{"formula": "MoPd5", "case": "(10-10) film, about 8 Å thick ({11-20} on the underlying hexagonal axes), with Ni for the outermost Pd", "xc": "WC", "net spin moment [Bohr magnetons per atom]": 0.04}
{"formula": "BaSr3O8", "sg": "Fmmm", "xc": "DFT (PBEsol)", "volume per atom [Å^3/atom]": 15.6}
{"formula": "Mg6Sn5Bi", "sg": "C2/m", "case": "Ge substituting for Sn (site 3 of 3), 1 in 10", "xc": "DFT (r2SCAN)", "a-axis length [angstrom]": 9.589, "unit-cell parameter b [angstrom]": 14.62, "lattice parameter c [angstrom]": 4.611, "mean distance between the dopant and its 12 nearest neighbours [angstrom]": 3.185, "volumetric strain based on volume per atom [%]": -1.532}
{"formula": "InVO₄-V", "case": "bromine atom occupying an oxygen lattice site (2-fold site), site fraction 1/16", "xc": "MS-PBEl", "remark": "doubtful", "calculated largest eigenvalue gap in the neighborhood of the Fermi level [eV]": 1.309}
{"formula": "Nb₃HfO₈", "sg": "Pmmm, #47", "xc": "DFT (r2SCAN)", "volume per atom [Å^3/atom]": 12.0}
{"formula": "LaCrOSe₂", "sg": "C2/m, #12", "xc": "hybrid DFT (HSE06)", "maximum atom-resolved spin moment [μB]": 3.120}
{"formula": "Ba₄CuZn(101) surface", "sg": "P4/mmm, #123", "case": "11.5-Å-thick slab", "xc": "PET-OMat-S (machine-learned potential)", "E_surf [J/m^2]": 0.22}
{"formula": "Ba₂CuO₃", "sg": "Immm, #71", "case": "cerium atom occupying a barium lattice site, site fraction 1/10", "xc": "DFT (PBEsol)", "density of electronic states g(E) within roughly 0.4 eV on either side of the Fermi level [states/eV per atom]": 0.402}
{"formula": "WMoIrAg(100) surface", "sg": "Pmma, #51", "case": "8.9-Å-thick slab", "xc": "r2SCAN+SOC", "remark": "doubtful: it includes the strain energy of another functional's geometry", "E_surf [J/m^2]": 2.17}
{"formula": "La₂Zr₂O₇ pyrochlore", "case": "silicon atom occupying an oxygen lattice site (next to 4 La), site fraction 1/28", "xc": "DD-RSH-CAM", "calculated largest eigenvalue gap in the neighborhood of the Fermi level [eV]": 3.265, "calculated E_gap (HOMO-LUMO) [eV]": 3.021}
{"formula": "MgZn2SSe2", "sg": "I-4m2", "xc": "SevenNet-0 (machine-learned potential)", "bulk modulus [GPa]": 58}
{"formula": "Pd₂AgSn₄(101̄1) surface", "sg": "R3̄m, #166", "case": "11.2-Å-thick slab", "xc": "DFT (r2SCAN)", "avg. NN distance r_NN [angstrom]": 2.715, "extent of the slab's atomic coordinates along the surface normal [angstrom]": 9.612, "shortest interatomic distance [angstrom]": 2.672}